Calculated properties

| formula | space group | functional | Reuss bulk modulus at 300 K from a machine-learning interatomic potential [GPa] |
|---|---|---|---|
| zirconium monoarsenide (ZrAs) | Fm-3m | PET-OMat, Reuss's bound at 300 K (on a structure that the potential relaxed and DFT didn't) | 116 |